BEEF-vdW predicts that a neutral Zn-on-Cd antisite (next to 3 S and 1 Se) in orthorhombic ZnCd5S4Se2 [Pmm2, No. 25] (24-atom cell, chemical potentials of the pure elements) (remark: doubtful: it includes the strain energy of another functional's geometry) has an E_f of -0.45 eV.

DFT (PBEsol) predicts that the neutral Tl vacancy (4-fold site) in orthorhombic SnTl2O3 [Pnma, No. 62] (48-atom cell, chemical potentials of the pure elements) has an E_f of 1.44 eV.

r2SCAN meta-GGA predicts that a neutral Sr vacancy in SrRhAuGa2 [P4/nmm] (30-atom cell, from the pure elements) has an E_f of 3.75 eV.

r2SCAN meta-GGA gives the neutral P vacancy in orthorhombic ordered AlP0.5As0.5 [Pca2_1, No. 29] (32-atom cell, chemical potentials of the pure elements) an E_f of 3.32 eV.

r2SCAN meta-GGA predicts that neutral O at an interstitial site in tetragonal ordered Ta7W0.5Mo0.5 [P4/mmm, No. 123] (32-atom cell, chemical potentials of the pure elements) has an E_f of -3.58 eV.

vdW-DF3-opt2 predicts that a neutral C-on-Al antisite in hexagonal AlMoTiC [P6_3mc, No. 186] (32-atom cell, chemical potentials of the pure elements) has an E_f of 4.06 eV.

GAM predicts that neutral O at an interstitial site in trigonal ZnRh2Y3Mg3 [P31m, No. 157] (27-atom cell, chemical potentials of the pure elements) (remark: doubtful: it includes the strain energy of another functional's geometry) has an E_f of -3.18 eV.

r2SCAN meta-GGA predicts that a neutral Ba vacancy (site 1 of 2) in Ba3ScTi2O9 [P-3m1] (30-atom cell, from the pure elements) (remark: doubtful) has an E_f of 9.55 eV.

vdW-DF3-opt2 gives neutral Ar at an interstitial site in tetragonal Sn5Ni5Ta4 [I-4, No. 82] (28-atom cell, chemical potentials of the pure elements) (remark: doubtful: it includes the strain energy of another functional's geometry) an E_f of 3.75 eV.

r2SCAN meta-GGA predicts that the neutral Sr vacancy (site 1 of 2) in hexagonal SrAs [P-6m2, No. 187] (As-rich limit, 32-atom supercell) has an E_f of 1.85 eV.

DFT (PBEsol) predicts that the neutral Ga vacancy in trigonal GaAuZr [P3m1, No. 156] (54-atom cell, chemical potentials of the pure elements) (remark: doubtful) has an E_f of 2.80 eV.

PET-MAD-S 1.6 (machine-learned potential) gives a neutral Sn interstitial in Sn2Pt2S3Se5 [P3m1] (48-atom cell, from the pure elements) (remark: doubtful: it includes the strain energy of another functional's geometry) an E_f of 1.09 eV.

HSE06 hybrid DFT predicts that the neutral As vacancy (site 2 of 3) in triclinic ordered Ga0.5Al0.5As0.5Sb0.5 [P1, No. 1] (36-atom cell, chemical potentials of the pure elements) (remark: doubtful: it includes the strain energy of another functional's geometry) has an E_f of 4.10 eV.

DFT (PBEsol) gives a neutral H interstitial in Ba2Rh [P-3m1] (36-atom cell, Rh-rich) an E_f of -0.82 eV.

HSE06 hybrid DFT gives a neutral W-on-Ta antisite in trigonal MoW4Ta [P-3m1, No. 164] (36-atom cell, chemical potentials of the pure elements) (remark: doubtful: it includes the strain energy of another functional's geometry) an E_f of 0.46 eV.

r2SCAN meta-GGA predicts that a neutral Ga vacancy (site 3 of 6) in Ga6P3As2Sb [Pmm2] (24-atom cell, from the pure elements) has an E_f of 4.23 eV.

OFR2 gives the neutral Al vacancy (site 1 of 2) in trigonal Al2In2N3P [P3m1, No. 156] (32-atom cell, chemical potentials of the pure elements) (remark: doubtful: it includes the strain energy of another functional's geometry) an E_f of 4.51 eV.

DFT (PBEsol) gives neutral O at an interstitial site in orthorhombic InCu2 [Cmcm, No. 63] (Cu-rich limit, 36-atom supercell) an E_f of -0.91 eV.

r2SCAN meta-GGA gives a neutral Ir interstitial in Ca2IrPd3Ga4 [P-4m2] (30-atom cell, from the pure elements) an E_f of 0.95 eV.

HSE06 hybrid DFT predicts that the neutral Ba vacancy in tetragonal AgMgBa [I4/mmm, No. 139] (30-atom cell, chemical potentials of the pure elements) (remark: doubtful: it includes the strain energy of another functional's geometry) has an E_f of 1.52 eV.

r2SCAN meta-GGA gives the neutral Se self-interstitial in rhombohedral Y8C3Se4O [R-3m, No. 166] (32-atom cell, chemical potentials of the pure elements) an E_f of 0.18 eV.

r2SCAN meta-GGA gives the neutral S vacancy (next to 3 Cd and 1 Mg) in tetragonal ordered Mg0.125Cd0.75Zn0.125S [P-42m, No. 111] (32-atom cell, chemical potentials of the pure elements) an E_f of 3.12 eV.

r2SCAN meta-GGA gives a neutral Ag vacancy (5-fold site) in Ag3MnP2O8 [P-1] (42-atom cell, from the pure elements) an E_f of 0.57 eV.

DFT (PBEsol) predicts that the neutral Sc vacancy (6-fold site) in rhombohedral ZrSc8N6 [R-3, No. 148] (30-atom cell, chemical potentials of the pure elements) has an E_f of 4.71 eV.

PET-OMAD-S (machine-learned potential) gives a neutral Cu vacancy in Pt2CuAl2 [P4/mbm] (30-atom cell, from the pure elements) an E_f of 0.40 eV.

r2SCAN meta-GGA predicts that the neutral Ti vacancy in tetragonal WTi2Si2 [P4/mbm, No. 127] (30-atom cell, chemical potentials of the pure elements) has an E_f of 3.74 eV.

mBEEF predicts that the neutral Ta vacancy in hexagonal SnFe3Ta2 [P6_3/mmc, No. 194] (36-atom cell, chemical potentials of the pure elements) (remark: doubtful: it includes the strain energy of another functional's geometry) has an E_f of 2.60 eV.

SevenNet-0 (machine-learned potential) gives the neutral Sb vacancy (site 4 of 6) in rhombohedral In7AsSb6 [R3m, No. 160] (42-atom cell, chemical potentials of the pure elements) an E_f of 1.42 eV.

r2SCAN meta-GGA gives the neutral La vacancy in tetragonal AuPt2La2 [P4/mbm, No. 127] (30-atom cell, chemical potentials of the pure elements) an E_f of 3.89 eV.

r2SCAN+rVV10 gives the neutral Cs vacancy in monoclinic ordered Cs0.25Rb0.25K0.5Cl [P2/m, No. 10] (32-atom cell, chemical potentials of the pure elements) (remark: doubtful: it includes the strain energy of another functional's geometry) an E_f of 5.86 eV.

HSE06 hybrid DFT predicts that the neutral Ti self-interstitial in tetragonal Ti2Ge [P4/nmm, No. 129] (Ti-rich limit, 24-atom supercell) (remark: doubtful: it includes the strain energy of another functional's geometry) has an E_f of 3.29 eV.

optB86b-vdW predicts that the neutral Al vacancy in orthorhombic AlGaS3 [Pnma, No. 62] (40-atom cell, chemical potentials of the pure elements) (remark: doubtful: it includes the strain energy of another functional's geometry) has an E_f of 4.82 eV.